Simulation summary

NbTa₂Mo (Fm3̄m) by PET-MAD-S 1.6 (machine-learned potential) → longitudinal sound velocity vl (polycrystalline) 3.872 km s⁻¹, transverse wave speed cT in a polycrystalline solid 1.702 km s⁻¹, Debye characteristic temperature from elastic data 220.5 K
Ta₄CrRu₃N₄ (I4mm) by DFT-r2SCAN → volume 12 Å3/atom
NiAuSn (I4/mmm), +1.5% [100] uniaxial strain by DFT-PBEsol → DOS within ~0.2 eV of EF 0.667 states/eV per atom, strain energy 1.226 meV atom⁻¹, longitudinal stress in uniaxial tension (+) or compression (−) 1.521 GPa
AgCu₂AsTe₄ (I4̄2m) by DFT-HSE06 → G_Hill 20.46 GPa, Young's modulus (Voigt–Reuss–Hill average) 53.87 GPa, elastic modulus C11 66.10 GPa, elastic modulus C12 41.06 GPa, elastic modulus C13 40.55 GPa, elastic modulus C33 63.57 GPa
LaRhGa₅ (P4/mmm) by DFT-PBEsol → volume 19 Å3/atom
Ti₄Fe (I4/m) by MACE-MPA-0 (machine-learned potential) → volume 15 Å3/atom
YZn2Ge (P4/mmm), +1.6% biaxial strain in the (001) plane by DFT-r2SCAN → perpendicular strain ε⊥ along the (001) normal -0.869 %
Sc₂CoIn (P4/mmm) by HISS → net magnetic moment μ 0.3 μB per atom
BaSrMg2SeS3 (Pmm2) by DFT-PBEsol → static dielectric constant 19
SnSiGe₂ (Fmm2), +1.5% equibiaxial strain in (010) by DFT-PBEsol → DOS within ~0.2 eV of EF 0.067 states/eV per atom, strain energy 3.323 meV atom⁻¹, direction-averaged in-plane stress σip (positive for tension) 1.390 GPa
La3Y3Li3Mg2Al (Imm2), on the lattice of La3Y3Zn3Mg2Al by MACE-MPA-0 (machine-learned potential) → lowest zone-centre optic mode frequency (negative when imaginary) 51.89 cm-1
Sc₂HfO (Cmmm) by BEEF-vdW → DOS within ~0.2 eV of EF 0.862 states/eV per atom, ⟨vF⟩ 2.979 10⁵ m/s